* gas-phase dissociative ionization e⁻ + PtHMe3 → PtMe3 + H⁺ + 2 e⁻: B2GP-PLYP-D3(BJ)//ωB97X-D3(BJ) (remark: not checked against measurements) thermochemical threshold energy at 0 K 15.89 eV
* gas-phase ion-pair dissociation e⁻ + SO2Br → SO2⁺ + Br⁻ + e⁻: ωB97M-V//ωB97X-D3(BJ) (remark: not checked against measurements) thermochemical threshold energy at 0 K 9.04 eV
* electron-attachment-induced fragmentation of vapor-phase LaCl2Br into LaCl2⁻ and neutral Br: CCSD(T)//ωB97X-D3(BJ) (remark: not checked against measurements) thermochemical threshold energy at 0 K 3.19 eV
* electron-attachment-induced fragmentation of vapor-phase MoOClI into MoOCl⁻ and neutral I: PBE0-D3(BJ)//ωB97X-D3(BJ) (remark: not checked against measurements; a ground state's spin is unsure) thermochemical threshold energy at 0 K 1.81 eV
* electron-induced heterolytic dissociation CF3CO → CF3⁻ + CO⁺ in the gas phase, parent molecule: trifluoroacetyl radical: r²SCAN-D4//ωB97X-D3(BJ) (remark: not checked against measurements) thermochemical threshold energy at 0 K 12.77 eV
* electron-attachment-induced fragmentation of vapor-phase MoFCl2 into MoFCl⁻ and neutral Cl: r²SCAN-D4//ωB97X-D3(BJ) (remark: not checked against measurements) thermochemical threshold energy at 0 K 2.26 eV
* gas-phase ion-pair formation e⁻ + BCl(OMe) → BCl⁻ + OCH3⁺ (rearranged) + e⁻: r²SCAN-D4//ωB97X-D3(BJ) (remark: not checked against measurements) thermochemical threshold energy at 0 K 11.56 eV
* the gas-phase ion-pair formation e⁻ + RuF → Ru⁺ + F⁻ + e⁻: CCSD(T)//ωB97X-D3(BJ) (remark: not checked against measurements; an atom's spin-orbit lowering may be too small) thermochemical threshold energy at 0 K 8.13 eV